Calculated properties

We ran DFT-r2SCAN on an oxygen divacancy in ordered Hf0.5Zr0.5O2 [Pc] (on the O site with 2 Hf + 1 Zr neighbours at a mean 2.11 Å and the O site with 2 Hf + 2 Zr neighbours at a mean 2.19 Å, net spin 1 μB at charge -1 and 0 μB at charge -2, metastable configuration at charge -1) (remark: one charge is never the lowest (negative U)) and found that its mass-weighted structural difference ΔQ = (Σ mi ΔR_i²)^½ between charge states -1 and -2 is 4.82 amu^½ Å and its maximum ionic displacement between the -1 and -2 charge states is 0.43 Å.
When Sn–O bond cleavage in Sn(OH)3-OSn(OH)3 (SnO2 cluster model) by acetic acid in aqueous solution (extra explicit waters: 3, etchant: 1 M, path: new group binds to the metal first) is calculated with ωB97M-V/C-PCM//B3LYP-D4 (remark: this method missed its lab check; the change with temperature is unreliable; the metal has fewer neighbors than in many solids, so may react far more easily than its film; the metal may hold too few waters; ωB97M-V's barriers on metals are below measured ones; forms with a further bridge, which can be much lower, were left out), the log10(k_Eyring/s⁻¹) per bond at 80 °C with 1 mol/L etchant is 4.4.
We ran r2SCAN+rVV10 on a Cl atom (bonded to Zr, and to 2 Hf of the surface) of intact adsorbed ZrCl4 on amorphous HfO2 with 6.7 F atoms/nm² (0.84 nm⁻² coverage) (remark: one small patch, and a learned potential made the glass; the surface is metastable, as it has a lower form; a bond of the surface opens) and found that its bond length d(Cl-Zr) is 2.60 Å, its d_min(Cl_ads–Hf_surf) is 2.88 Å, its maximum Cl–Hf bond distance to the substrate is 2.93 Å and its height h above the top non-H atom of the adsorbate-free slab is -1.2 Å.
When Nb replacing Al in CuAu-I Ga0.5Al0.5As (ordered alloy, chemical potentials referenced to the elemental phases) is calculated with DFT-HSE06 (remark: a hybrid suits this metal reservoir poorly; not checked against measurements), the defect formation enthalpy with the Fermi energy at midgap is 2.08 eV, the ground-state defect charge for EF − EV = Eg/2 is 0.00 e, the defect formation energy at the valence band maximum (q = +2) is 1.56 eV, the defect formation energy at the valence band maximum (q = +1) is 1.56 eV and the defect formation energy at the valence band maximum (q = 0) is 2.08 eV.
We ran optB88-vdW on rev-vdW-DF2 geometries on an ordered monolayer of the phosphonic acid C12H27O3P (R-PO(OH)2 → RPO3* + H2, R = dodecyl) on unfunctionalized NiAl(110) (surface density 3.46 molecules per nm², 2 in each cell) (remark: this kind of calculation missed its lab check; such changes were mostly too negative; noisy by about 0.05 eV; the molecules pull a cation off the surface, and may etch it) and found that its overlayer-induced change in work function ΔW is -1.28 eV.
When Mo replacing In next to Si replacing In in c-In2O3 (charge +2, spin 1, on the In site with 6 O at a mean 2.19 Å and the In site with 6 O at a mean 2.19 Å, about C1 symmetry, nucleus: Mo with 6 O at 1.92 to 2.27 Å, part of the defect and with the most spin) is calculated with PBEsol on HSE06 geometries (remark: not checked against measurements), the eQV_zz/h for ⁹⁵Mo is 4.39 MHz.
When Mg replacing Si next to a Si-on-N antisite defect in β-Si3N4 [P63/m] (at the N site with 3 Si neighbors (average distance 1.74 Å), spin moment 0 μB in the +3 charge state and 1 μB in the +2 charge state) is calculated with DD-r2SCAN (remark: it has rearranged away from the named sites; one vibration describes it poorly; such values missed their lab check), the Huang-Rhys parameter for charge state +3, from the relaxed geometry of charge state +2 is 39, the effective mode energy in charge state +3, one-dimensional +3/+2 configuration coordinate is 22 meV, the Huang-Rhys parameter for charge state +2, from the relaxed geometry of charge state +3 is 40, the effective mode energy in charge state +2, one-dimensional +3/+2 configuration coordinate is 25 meV, the emission FWHM at 0 K for electron capture in charge state +3 is 0.44 eV and the emission bandwidth at 0 K for hole capture by a center of charge +2 is 0.45 eV.
We ran PBEsol ΔSCF on r2SCAN+rVV10 geometries on a Ta atom (bonded to 5 F, and to Mo of the surface) of intact adsorbed TaF5 on Mo(110) (clean surface) (0.89 nm⁻² coverage) (remark: its lab check passed, but had no case like this; partly dissociated, with a bond stretched by over 18%; its calibration, in a metal, may not carry over; less sure for a transition metal in a compound) and found that its Ta 4f7/2 core-level binding energy (CLBE, Fermi-level reference, aligned to one measured peak) is 24.58 eV.
When gaseous Mo(dmae) (name: (2-dimethylaminoethoxo)molybdenum) is calculated with binary-encounter-Bethe (BEB) theory on G0W0 levels//ωB97X-D3(BJ) (remark: not checked against measurements), the total electron-impact ionization cross section at 50 eV is 22.1 Å², the total electron-impact ionization cross section at 70 eV is 23.1 Å², the total electron-impact ionization cross section at 100 eV is 22.4 Å², the total electron-impact ionization cross section at 200 eV is 17.7 Å², the total electron-impact ionization cross section at 500 eV is 10.4 Å² and the total electron-impact ionization cross section at 1000 eV is 6.31 Å².
When an O atom (neighbours Ga at 1.82 Å (which has 4 O), Zn at 2.01 Å (3 O), Zn at 2.07 Å (4 O), Ga at 2.10 Å (5 O); 2.61 Å from the defect) at an O vacancy with one H 2.2 Å away (charge -1; as H on metal; the missing O was bonded to 1 Ga and 3 Zn; the metals nearest to the vacant site are Zn at 1.5 Å, Zn at 1.9 Å, Zn at 2.1 Å, Ga at 2.3 Å and Ga at 3.4 Å) in amorphous Ga-Zn oxide (Ga:Zn = 1:1) is calculated with r2SCAN ΔSCF (remark: not checked against measurements; a learned potential made the glass; the structure isn't a minimum in HSE06; metals trap two of the electrons; without the cell's charged background, about 0.2 eV higher per unit of positive charge), the ΔEB(O 1s) with respect to the pristine-film O average is -0.56 eV.
We ran DFT-r2SCAN on In2O3 (Ia-3) with I on 2.08% of the O sites (9.5×10²⁰ cm⁻³) (periodic array of neutral dopants, at the undoped r2SCAN lattice, no spin-orbit coupling) (remark: the same calculation in HSE06 missed its lab check) and found that its rigid-band blue shift of the absorption edge of the undoped host at the same electron density is 1.221 eV, its optical mass for the same number of electrons added to the frozen bands of the undoped host is 0.389 m_e and its unscreened plasma energy of the undoped host in the rigid-band approximation at the same electron concentration is 1.84 eV.
We ran DFT-HSE06 on Tc replacing Al in alpha-Al2O3 [R-3c] (charge +3, spin 1/2, about C1 symmetry, nucleus: Al with 6 O at 1.84 to 1.95 Å, 3.35 Å from the atom with the most spin) (remark: the isotropic part lacks core polarization) and found that its principal ²⁷Al hyperfine coupling of smallest magnitude is 6.42 MHz, its aluminum-27 A-tensor principal value ranked second by magnitude is 6.70 MHz and its largest-magnitude principal value of the ²⁷Al hyperfine tensor is 11.2 MHz.
We ran DFT-r2SCAN on Li on Zn's site next to Li on Zn's site in zinc-blende ZnSe [F-43m] (charge 0) (remark: such values missed their lab check, which had only other elements) and found that its initial-state shift in Zn 2p core-electron binding energy (ΔCEBE) from its perfect-crystal value, for a single atom 5.0 Å from the defect center is -0.18 eV, its initial-state shift in Zn 2p core-electron binding energy (ΔCEBE) from its perfect-crystal value, for a single atom 5.1 Å from the defect center is -0.18 eV, its Zn 2p binding-energy shift from the defect-free crystal in the initial-state approximation (average of 2 atoms 5.2 Å from the defect center) is -0.06 eV, its initial-state shift in Zn 2p core-electron binding energy (ΔCEBE) from its perfect-crystal value, for a single atom 5.9 Å from the defect center is -0.14 eV and its initial-state shift in Zn 2p core-electron binding energy (ΔCEBE) from its perfect-crystal value, for a single atom 6.5 Å from the defect center is 0.63 eV.
When an O vacancy with added 2 H near the interface of Hf0.5Zr0.5O2/SiO2 on Si(001) (0.1 Å into the amorphous Hf0.5Zr0.5O2 from interface 2, the first interface of SiO2 with Hf0.5Zr0.5O2) is calculated with DFT-HSE06 (remark: one site in one model), the net spin moment of the cell at charge 0 is 0.00 μB.
When an O atom (bonded to 2 Ga; to 1 In and 2 Ga without the defect; 2.67 Å from the defect) at an O vacancy holding one H (charge -1; as H on metal; the missing O was bonded to 2 In and 1 Ga; nearest metals Ga at 1.6 Å, In at 2.4 Å, In at 2.5 Å, Ga at 3.2 Å and Ga at 3.4 Å) in a-InGaO (In:Ga = 1:2) is calculated with HSE06 on r2SCAN geometries (remark: such values missed their lab check; a learned potential made the glass; metals trap two of the electrons, and in HSE06 such forms are almost never as stable as charge +1; includes a lasting rearrangement of the glass), the oxygen-17 quadrupolar coupling C_Q is -6.84 MHz.
We ran PBEsol on r2SCAN geometries on interstitial Mn in TiB2 [P6/mmm] (remark: not checked against measurements; may not be converged with the cell's size) and found that its heat of solution of Mn from bulk manganese is 8.24 eV.
When the recoil ejection of Si(OH) from the surface of a-SiO2 with 1.4 free OH/nm² (center-of-mass impulse on Si(OH) along the outward normal, with its Si atom 1.05 Å below the highest atom and 3 Si-O bonds to the substrate, cell area 1.45 nm², T = 0 K) is calculated with HSE06 on r2SCAN geometries (remark: not checked against measurements; a learned potential made the glass), the energy required to fully detach neutral Si(OH) without re-optimisation of either fragment is 14.97 eV.
We ran HSE06 on r2SCAN geometries on a Zn atom (bonded to 5 O; 3.85 Å from the defect) at an O vacancy holding one H (charge +1; as H on metal; the missing O was bonded to 4 In; nearest metals In at 1.9 Å, In at 2.1 Å, In at 2.4 Å, In at 2.6 Å and In at 3.3 Å) in a-InZnO (In:Zn = 2:1) (remark: such values missed their lab check; a learned potential made the glass; the sign means little, as η is near 1) and found that its ⁶⁷Zn quadrupolar coupling constant C_Q is 18.9 MHz.
When Mg replacing Al next to Zn replacing Al in 2H-AlN (charge -1, spin 1/2, about Cs symmetry, nucleus: N with 3 Al at 1.85 to 1.88 Å and 1 Zn at 1.99 Å, 3.2 Å from the atom with the most spin, mean of 2 alike) is calculated with DFT-HSE06, the ¹⁴N isotropic hyperfine coupling constant is 4.01 MHz, the ¹⁴N anisotropic hyperfine constant b (A∥ = a + 2b) is 3.57 MHz, the ¹⁴N nuclear quadrupole coupling constant is 0.96 MHz, the electric field gradient asymmetry parameter is 0.38, the local spin population from Voronoi analysis is 0.066 electrons and the s-orbital spin population in the atom's PAW sphere is 0.002 electrons.
When an O vacancy (charge 0; 2.8 Å into the amorphous Al2O3 from the interface; nearest its centre are Al at 1.2 Å, Al at 1.8 Å and Al at 2.2 Å) in a stack of Al2O3 on In0.5Ga0.5As(001) (As-term.) is calculated with PBEsol on HSE06 geometries (remark: atoms' shifts narrowly missed their lab check; one small model of the interface; the alloy is an ordered stand-in), the initial-state shift in the 2p binding energy of one aluminum atom caused by the defect centered 1.2 Å away is -0.41 eV, the initial-state shift in the 2p binding energy of one aluminum atom caused by the defect centered 1.8 Å away is 0.04 eV, the initial-state shift in the 2p binding energy of one aluminum atom caused by the defect centered 2.2 Å away is 0.04 eV, the initial-state shift in the 1s binding energy of one oxygen atom caused by the defect centered 2.4 Å away is 0.12 eV, the initial-state shift in the 1s binding energy of one oxygen atom caused by the defect centered 2.5 Å away is 0.37 eV and the initial-state shift in the 1s binding energy of one oxygen atom caused by the defect centered 2.6 Å away is -0.04 eV.
We ran DFT (LDA) on Hf0.5Zr0.5O2 (polar orthorhombic, Pca2_1) co-doped with Al on 6.25% and Ti on 3.12% of cation sites, with charge-compensating vacancies on 1.56% of the O sublattice (zero stress, single Zr15Hf14Al2TiO63 SQS cell, homogeneous polarization switching with polar and spacer layers interchanged) (remark: not checked against measurements) and found that its ferroelectric switching barrier is 38.7 meV per formula unit, its ΔE between final and initial polarization states, E_final − E_initial, with dopants kept on their original sites is 23.4 meV per formula unit and its Ps along c (ΔP/2) is 45.6 μC/cm2.
We ran PBE0-D3(BJ)//ωB97X-D3(BJ) on the gas-phase dissociative ionization e⁻ + PtMe3(NH2) → PtMe2(NH2) + CH3⁺ + 2 e⁻ (remark: not checked against measurements) and found that its thermochemical threshold at 0 K is 11.92 eV.
We ran LAK on r2SCAN geometries on GaAlAs2 (space group P-4m2) in which Be replaces 6.25% of the Ga atoms (6.8×10²⁰ cm⁻³) (long-range-ordered alloy, regularly spaced neutral dopants, constrained to the pristine r2SCAN cell, no SO coupling) (remark: not checked against measurements) and found that its EV − EF is 0.179 eV and its conduction band minimum relative to the Fermi level is 1.999 eV.
When an In atom (with a share of the trapped electrons; neighbours O at 2.08, 2.10 and 2.12 Å; nearest metal Zn at 2.56 Å; 5.11 Å from the defect) at interstitial H (charge -1; as a hydroxyl; nearest metals Zn at 2.6 Å, Zn at 2.7 Å, In at 2.7 Å, Ga at 3.0 Å and Zn at 3.2 Å) in amorphous In-Ga-Zn oxide (In:Ga:Zn = 2:1:2) is calculated with HSE06 on r2SCAN geometries (remark: such values missed their lab check, which had only other elements; a learned potential made the glass; it may ionize in a larger cell; metals trap two of the electrons, and in HSE06 such forms are almost never as stable as charge +1; includes a lasting rearrangement of the glass), the ¹¹⁵In nuclear quadrupole coupling constant (C_Q) is -284 MHz and the quadrupolar asymmetry parameter ηQ is 0.15.
When a Ga atom (neighbours O at 1.82, 1.84, 1.85 and 1.91 Å; nearest metal Ga at 2.89 Å; 3.97 Å from the defect) at an O vacancy holding one H (charge 0; as H on metal; the missing O was bonded to 3 Ga; nearest metals Ga at 1.8 Å, Ga at 2.3 Å, Ga at 2.8 Å, Ga at 3.1 Å and Ga at 3.6 Å) in amorphous Ga2O3 is calculated with LAK on r2SCAN geometries (remark: not checked against measurements; a learned potential made the glass; the isotropic part lacks core polarization; this form is never the stable one in HSE06), the Fermi contact term of the ⁶⁹Ga nucleus is 235 MHz, the ⁶⁹Ga hyperfine tensor principal component with the smallest absolute value is 227 MHz, the ⁶⁹Ga hyperfine principal value (intermediate in magnitude) is 227 MHz and the largest-magnitude principal value of the ⁶⁹Ga hyperfine tensor is 251 MHz.
We ran r2SCAN+rVV10//rev-vdW-DF2 on the reaction of TiCl4(g) with 3/2 NH3(g) to give TiN(s), 1/4 NHNH(g) and 4 HCl(g) (remark: this method missed its lab check, putting depositions too far uphill) and found that its ZPE-uncorrected reaction energy (electronic energies only) is 2.87 eV, its Gibbs free energy change at 200 °C for gaseous reactants and products each at 1 bar is 1.53 eV, its Gibbs free energy change at 300 °C for gaseous reactants and products each at 1 bar is 1.33 eV and its Gibbs free energy change at 400 °C for gaseous reactants and products each at 1 bar is 1.13 eV.
When vacancy-assisted Mo migration in niobium nitride (Nb4N3) [I4/mmm] (Nb sublattice, paired with V_Nb, rich limits at the elemental references or the onset of spontaneous vacancy formation, other compounds not considered) is calculated with optB86b-vdW on r2SCAN geometries (remark: the same calculation in r2SCAN missed its lab check; diffusion in real samples may be far faster), the Nb-rich activation energy for diffusion via equilibrium vacancies is 5.50 eV and the N-rich activation energy for diffusion via equilibrium vacancies is 3.49 eV.
When a TiO2/GeO2 superlattice (rutile phase, (101) stacking) (cation planes per layer: 3/1, stress-free, SG P21/c, axes: ideal rutile, single domain, const. strain, T = 0 K) is calculated with DFT (LDA) (remark: the same calculation in r2SCAN+rVV10 missed its lab check; undoped rutile TiO2 comes out much too soft), the orientationally averaged static dielectric constant is 71.3, the static permittivity ε⊥ perpendicular to the layers is 51.2, the static k-value in the a direction is 74.6, the εb(0) is 74.2 and the εc(0) is 65.2.
When Mn substituting for Si at the coincidence interface of tetragonal WSi2(110) with Si-terminated 3C-SiC(111) (one solute atom per 0.71 nm², matched at 4:9 surface cells, rotated by 0.2°, SiC strained by -1.7% and -2.5%) is calculated with DFT-r2SCAN (remark: not checked against measurements; an idealized interface, with no sites tried inside the SiC; may not be fully relaxed), the substitutional-solute segregation energy to the WSi2 fracture surface from bulk WSi2 (negative for favorable segregation) is -1.40 eV.
When a surface Ta atom (bonded to 5 N and H, and to C of the adsorbate; 0.6 Å below the adsorbate-free surface's top heavy atom) beside intact adsorbed GaEt3 on clean cubic TaN(100) in a distorted geometry (0.65 nm⁻² coverage) is calculated with r2SCAN ΔSCF on r2SCAN+rVV10 geometries (remark: its lab check passed, but had no case like this; the thin slab distorts; the surface is metastable, as it has a lower form; the slab is probably too thin, so it may be 0.4 eV off), the ΔBE(Ta 4f7/2) vs. the substrate peak is -0.05 eV, the Ta 4f7/2 initial-state shift vs. the substrate line is -0.18 eV and the final-state contribution to the Ta 4f7/2 core-level shift relative to the substrate peak is 0.13 eV.
When an ordered monolayer of the amine C18H39N (R-NH2 → RNH2*, R = octadecyl) on bare rutile SnO2(110) (surface density 3.11 molecules per nm², 2 in each cell) is calculated with rev-vdW-DF2 (remark: not checked against measurements; sensitive to the slab's thickness), the monolayer formation energy per molecule from the uncoated substrate and the vapor (negative values favorable) is -3.19 eV and the area-normalized reaction energy with respect to the uncoated substrate and the vapor (negative values favorable) is -9.9 eV/nm².
We ran DFT-HSE06 on Al replacing Ge next to Y replacing Ge in quartz-type GeO2 (charge -1, spin 1/2, about C1 symmetry, nucleus: O with 1 Ge at 1.71 Å and 1 Al at 1.72 Å, 2.62 Å from the atom with the most spin) and found that its ¹⁷O A-tensor eigenvalue of smallest magnitude is 1.45 MHz, its ¹⁷O HFC principal value Aii (second largest in magnitude) is 1.61 MHz, its largest-magnitude principal value of the ¹⁷O hyperfine tensor is -30.6 MHz and its core correction A1c to the ¹⁷O Fermi-contact hyperfine coupling is 8.87 MHz.